Simulation summary

Ga on Hf's site near the interface of amorphous HfO2 on amorphous InGa3Zn2O8, 1.9 Å into the amorphous HfO2 from interface 1, at a site bonded to 6 O by r2SCAN meta-GGA (remark: one site in one model; shallow levels aren't counted) -> stable charge with the Fermi level at the VBM of amorphous InGa3Zn2O8 1 e, stable charge with the Fermi level at the CBM of amorphous InGa3Zn2O8 -1 e